DFT results

Crystal	Symmetry	Case	Method	Remark	Result
rock-salt barium selenide (001)	No. 225	13.3 Å film	r2SCAN+D3(BJ)	-	γ_surf 0.4 J/m2
Ni3Te2	P21/m	(100) surface, 12.2 Å film	r²SCAN	-	γ_surf 0.3 J/m2
RuTiSr2O6	No. 123	N dopant on an O site (N_O) (next to 2 Ru), 8.33% N	PBEsol	-	near-Fermi-level density of states (DOS, window half-width ≈ 0.4 eV) 0.150 states/eV per atom; net spin magnetisation per cell 0.001 Bohr magnetons; largest local magnetic moment (spin contribution) 0.000 Bohr magnetons
Na6ZnSn2	C2/m	-	PBEsol	-	near-Fermi-level density of states (DOS, window half-width ≈ 0.2 eV) 0.115 states/eV per atom
ordered Ga0.75Al0.25N (010)	No. 12	6.0 Å film	r2SCAN+D4	-	electron affinity 4.8 eV
Cd2Zn8Te3S3Se4	Pm	-	PBE	-	directional harmonic mean hole mass ⟨1/m_h*⟩⁻¹ 0.379 mₑ
NbSi2C3	P3m1	B substituting for C (site 2 of 6), 5.56% B	LDA	-	near-Fermi-level density of states (DOS, window half-width ≈ 0.4 eV) 0.287 states/eV per atom
SnZrTe	No. 129	neutral Sn vacancy (V_Sn), 24-atom cell	PBE	-	average displacement of first-nearest-neighbor atoms away from the defect site -0.073 Å; largest host-atom relaxation distance 0.204 Å
ordered GaTe0.5Se0.5	No. 156	two-dimensional structure, 1 layer	revPBE+D3(BJ)	-	directional harmonic mean hole mass ⟨1/m_h*⟩⁻¹ 0.198 mₑ
ordered In0.5Ga0.5Se	No. 12	-	PBE	-	directional harmonic mean hole mass ⟨1/m_h*⟩⁻¹ 0.264 mₑ
Lu2Y2La2O9	No. 156	neutral O vacancy (V_O) (next to 3 La, 3 Lu and 6 O), 45-atom cell	PBE	-	average displacement of first-nearest-neighbor atoms away from the defect site 0.023 Å; largest host-atom relaxation distance 0.076 Å
SnNiCuAg	No. 31	-	LDA	doubtful: it includes the strain energy of another functional's geometry	E_form 0.1 eV atom⁻¹
Zr4Ti4N5	P-4m2	-	r²SCAN	-	lattice constant a 4.416 Å; c lattice constant 9.044 Å
NiCo2Fe3	No. 164	Li dopant on a Ni site (Li_Ni), 1 in 6	PBE	-	ΔE_sub 0.4 eV
Ga3InAl2Sb6 (10-10)	No. 157	6.6 Å film	HSE06	-	calculated smallest direct gap 1.450 eV
chalcopyrite SnMgAs2	No. 122	-	r²SCAN	-	calculated smallest direct gap 0.975 eV
Ti4NbTaHf2O16	No. 44	-	PBEsol	-	calculated density 6.626 g cm⁻³; mean nearest-neighbour (NN) spacing 1.971 Å; lattice constant a 6.621 Å; length of lattice vector b 6.699 Å; c lattice constant 12.18 Å; avg. distance from Nb to its 6 NNs 2.013 Å
ordered In0.5Al0.5N (100)	No. 33	5.7 Å film	PET-OMat-S (machine-learned potential)	-	γ_surf 1.5 J/m2
magnesium tin nitride (11-20)	No. 160	6.8 Å film	PBEsol	-	γ_surf 1.4 J/m2
L12 MnPt3 (111)	No. 221	9.1 Å film	WC	-	magnetic moment 1.1 μB/atom
GaHgScO4 (11-20)	No. 160	8.3 Å film	LDA	doubtful: it includes the strain energy of another functional's geometry	γ_surf 1.0 J/m2
bismuth oxyselenide (100)	No. 139	7.9 Å film	PBE	-	mean nearest-neighbour (NN) spacing 2.323 Å; slab thickness between the outermost nuclei 6.217 Å; separation of the closest pair of atoms 2.113 Å
beta-InSe	P63/mmc	Zn substituting for In, 1 in 16	LDA	doubtful	net spin magnetisation per cell 0.000 Bohr magnetons; largest local magnetic moment (spin contribution) 0.000 Bohr magnetons
PtSeTe	P3m1	(11-20) surface, 7.9 Å film	PET-OMat-S (machine-learned potential)	-	γ_surf 0.8 J/m2